When the Si0.5Ge0.5/Si(110) heterostructure with an interfacial Ge or Si atom replaced by Bi (2D concentration of 1.19×10¹⁴ atoms per cm²) is calculated with HSE06 hybrid DFT (remark: the alloy is an ordered stand-in), the E(Si site, interior of Si) − E(main interface site) is -0.01 eV, the E_rel (substitutional, Si atomic layer 3, main interface site = 0) is 0.01 eV, the energy on the Ge site in the first atomic layer of Si0.5Ge0.5 relative to the main interface site is 0.00 eV and the E_rel (Ge site, Si0.5Ge0.5 interior, main interface site = 0) is 0.02 eV.

We ran r2SCAN meta-GGA on interfacial Se occupying the As site at the Au(001)/GaAs(001) contact (2D concentration of 1.56×10¹⁴ atoms per cm²) (remark: a lone dopant may differ; an idealized interface; this method failed its lab check on Si and Ge) and found that its E_rel (As site, GaAs interior, main interface site = 0) is 0.95 eV, its energy with respect to the principal interfacial site when replacing As in the eighth atomic plane of GaAs is 0.75 eV, its site energy w.r.t. the main interface site (substituting for As, 4th GaAs atomic layer) is 0.31 eV and its E_rel (As site, GaAs atomic layer 2, main interface site = 0) is 0.00 eV.

When Bi in place of Si at the interface of β-Si3N4 on Si(111) (1.95×10¹⁴ per cm²) is calculated with HSE06 hybrid DFT (remark: a nearly equal site gives another shift; an idealized interface; this method failed its lab check), the E(Si site, interior of Si) − E(main interface site) is 0.60 eV, the E_rel (substitutional, Si atomic layer 3, main interface site = 0) is -0.02 eV, the substitutional impurity energy in the first atomic plane of silicon, referenced to the principal interfacial site is 0.00 eV and the ΔE(X_Si, bulk β-Si3N4), referenced to the main interface site is 6.75 eV.

When H as an interstitial at the interface of Mo(110) on 4H-SiC(0001) (1.22×10¹⁴ per cm²) is calculated with HSE06 hybrid DFT (remark: the contact is strongly strained; a lone dopant may differ; an idealized interface; the same calculation in r2SCAN failed its lab check on Si and Ge), the E(interstitial, bulk 4H-SiC) − E(main interface site) is 2.96 eV, the relative energy of the interface interstitial (main interface site as zero) is 0.00 eV and the interstitial energy in the molybdenum interior with respect to the main interface site is 0.90 eV.

When substitutional As on the Si site at the Ti5Si3(10-11)/Si(001) interface (2D concentration of 1.69×10¹⁴ atoms per cm²) is calculated with r2SCAN meta-GGA (remark: another sort of site lies lower; the contact is strongly strained; an idealized interface; this method failed its lab check), the E(Si site, interior of Si) − E(main interface site) is 1.12 eV, the energy at the substitutional site in the seventh Si atomic layer relative to the main interface site is 1.08 eV, the E_rel (substitutional, Si atomic layer 3, main interface site = 0) is 0.76 eV, the substitutional impurity energy in the first atomic plane of silicon, referenced to the principal interfacial site is 0.56 eV, the E_rel (Si site, Ti5Si3 atomic layer 2, main interface site = 0) is 0.60 eV and the site energy w.r.t. the main interface site (substituting for Si, 4th Ti5Si3 atomic layer) is 0.00 eV.

We ran HSE06 hybrid DFT on substitutional N on the Si site at the TiSi(010)/Si(110) interface (2D concentration of 1.59×10¹⁴ atoms per cm²) (remark: another sort of site lies lower; a nearly equal site gives another shift; the contact is strongly strained; an idealized interface; the same calculation in r2SCAN failed its lab check) and found that its E(Si site, interior of Si) − E(main interface site) is 2.45 eV, its E_rel (substitutional, Si atomic layer 3, main interface site = 0) is 2.04 eV, its substitutional impurity energy in the first atomic plane of silicon, referenced to the principal interfacial site is 0.00 eV, its relative energy of the interface interstitial (main interface site as zero) is -0.53 eV and its E_rel (Si site, TiSi interior, main interface site = 0) is 1.90 eV.

When substitutional In on the Si site at the Sc3Si5(11-20)/Si(001) interface (2D concentration of 1.12×10¹⁴ atoms per cm²) is calculated with r2SCAN meta-GGA (remark: an idealized interface; this method failed its lab check), the E_rel (Si site, Sc3Si5 interior, main interface site = 0) is -0.13 eV.

When substitutional B on the Ge site at the GaAs/Ge(001) interface (2D concentration of 1.55×10¹⁴ atoms per cm²) is calculated with HSE06 hybrid DFT, the E(Ge site, interior of Ge) − E(main interface site) is 0.05 eV, the ΔE (substituting for Ge in Ge atomic layer 2, relative to the main interface site) is 0.00 eV and the substitutional impurity energy in the first atomic plane of germanium, referenced to the principal interfacial site is 0.08 eV.

We ran HSE06 hybrid DFT on Pd_Ti at the TiSi(010)/Si(110) interface (2D concentration of 1.59×10¹⁴ atoms per cm²) (remark: another sort of site lies lower; a nearly equal site gives another shift; the contact is strongly strained; an idealized interface; the same calculation in r2SCAN failed its lab check) and found that its substitutional impurity energy in the first atomic plane of silicon, referenced to the principal interfacial site is -0.83 eV, its E_rel (Ti site, TiSi atomic layer 2, main interface site = 0) is -0.02 eV and its E_rel (Ti site, TiSi interior, main interface site = 0) is 0.80 eV.

We ran r2SCAN meta-GGA on Ga in place of Ge or Si at the interface of C49-TiSi2(010) on Si0.5Ge0.5(001) (1.62×10¹⁴ per cm²) (remark: a nearly equal site gives another shift; an idealized interface; this method failed its lab check) and found that its E_rel (Si site, Si0.5Ge0.5 interior, main interface site = 0) is 0.74 eV, its E_rel (Ge site, Si0.5Ge0.5 interior, main interface site = 0) is 0.76 eV, its substitutional impurity energy on the silicon site in the sixth atomic plane of Si0.5Ge0.5, referenced to the principal interface site is 0.65 eV, its energy of the impurity replacing Si in the third atomic layer of Si0.5Ge0.5 with respect to the main interface site is 0.37 eV, its energy on the Si site in the first atomic layer of Si0.5Ge0.5 relative to the main interface site is 0.01 eV and its energy on the Ge site in the first atomic layer of Si0.5Ge0.5 relative to the main interface site is 0.00 eV.

When Al in place of Si at the interface of TiSi(111) on Si(001) (1.12×10¹⁴ per cm²) is calculated with r2SCAN meta-GGA (remark: an idealized interface; this method failed its lab check), the E(Si site, interior of Si) − E(main interface site) is 1.20 eV, the energy at the substitutional site in the seventh Si atomic layer relative to the main interface site is 1.06 eV, the E_rel (substitutional, Si atomic layer 3, main interface site = 0) is 0.62 eV, the ΔE (substituting for Si in Si atomic layer 2, relative to the main interface site) is 0.13 eV, the substitutional impurity energy in the first atomic plane of silicon, referenced to the principal interfacial site is 0.00 eV and the E_rel (Si site, TiSi interior, main interface site = 0) is 1.06 eV.

We ran HSE06 hybrid DFT on Mg_Ga at the TiN(111)/GaN(10-10) interface (2D concentration of 3.03×10¹⁴ atoms per cm²) (remark: a lone dopant may differ; an idealized interface; the same calculation in r2SCAN failed its lab check on Si and Ge) and found that its E_rel (Ga site, GaN interior, main interface site = 0) is 2.16 eV, its energy of the impurity replacing Ga in the third atomic layer of GaN with respect to the main interface site is 1.09 eV, its energy on the Ga site in the first atomic layer of GaN relative to the main interface site is 0.00 eV and its E_rel (Ti site, TiN atomic layer 2, main interface site = 0) is -0.06 eV.

We ran r2SCAN meta-GGA on Cl as an interstitial at the interface of NiSi(101) on Si(111) (1.95×10¹⁴ per cm²) (remark: another sort of site lies lower; a lone dopant may differ; an idealized interface; this method failed its lab check) and found that its interstitial energy in the silicon interior with respect to the main interface site is 2.23 eV, its energy on the Si site in the first atomic layer of NiSi relative to the main interface site is -1.08 eV, its relative energy of the interface interstitial (main interface site as zero) is 0.00 eV, its interstitial energy in the NiSi interior with respect to the main interface site is 4.54 eV and its E_rel (Si site, NiSi interior, main interface site = 0) is 2.29 eV.

We ran HSE06 hybrid DFT on interstitial Cl at the ZrSi2(010)/Si(001) interface (2D concentration of 1.69×10¹⁴ atoms per cm²) (remark: another sort of site lies lower; the contact is strongly strained; a lone dopant may differ; an idealized interface; the same calculation in r2SCAN failed its lab check) and found that its interstitial energy in the silicon interior with respect to the main interface site is 2.77 eV, its relative energy of the interface interstitial (main interface site as zero) is 0.00 eV, its E_rel (Si site, ZrSi2 atomic layer 2, main interface site = 0) is -0.30 eV and its interstitial energy in the ZrSi2 interior with respect to the main interface site is 1.41 eV.

When substitutional B on the Ge site at the NiGe(212)/Ge(001) interface (2D concentration of 1.55×10¹⁴ atoms per cm²) is calculated with HSE06 hybrid DFT (remark: the contact is strongly strained; this method puts another site lower; an idealized interface; the same calculation in r2SCAN failed its lab check), the E(Ge site, interior of Ge) − E(main interface site) is 0.22 eV, the E_rel (substitutional, Ge atomic layer 3, main interface site = 0) is -0.14 eV, the ΔE (substituting for Ge in Ge atomic layer 2, relative to the main interface site) is -0.17 eV, the E_rel (Ge site, NiGe atomic layer 2, main interface site = 0) is 0.00 eV and the E_rel (Ge site, NiGe interior, main interface site = 0) is 0.62 eV.

We ran HSE06 hybrid DFT on sodium interstitial defect at the interface of SiO2 with silicon (001), graded model (2D concentration of 1.69×10¹⁴ atoms per cm²) (remark: energies inside the insulator are largely the cost of charging the slab; a lone dopant may differ; an idealized interface; this method failed its lab check) and found that its interstitial energy in the silicon interior with respect to the main interface site is 2.60 eV and its relative energy of the interface interstitial (main interface site as zero) is 0.00 eV.